compound & symmetry & method & result \\
\hline
Ca3Zn2Cd2 & Immm, No. 71 & r²SCAN & mean separation ⟨d⟩ between cadmium and its 2 closest neighbors 2.782 Å \\
Sr4Ir2Cd3In & Cm, No. 8 & r²SCAN & mean separation ⟨d⟩ between cadmium and its 2 closest neighbors 2.810 Å; mean separation ⟨d⟩ between indium and its 2 closest neighbors 2.710 Å \\